Computed values

r2SCAN meta-GGA run on Si at the Σ11 (113)[1-10] symmetric tilt grain boundary in fcc Al, substituting for Al 2.5 Å from the boundary plane, one solute atom per 0.93 nm² (remark: this method missed its lab check) finished: solute binding energy relative to a substitutional site in bulk Al, negative if bound = -0.03 eV